Computed values

- W impurity at the bcc Mo Σ7 (321)[-111] symmetric tilt GB, Mo-site substitution at the site of greatest compression, GB area per solute 0.93 nm²: DFT-r2SCAN (remark: this method missed its lab check) solute binding energy relative to a substitutional site in bulk Mo, negative if bound 0.10 eV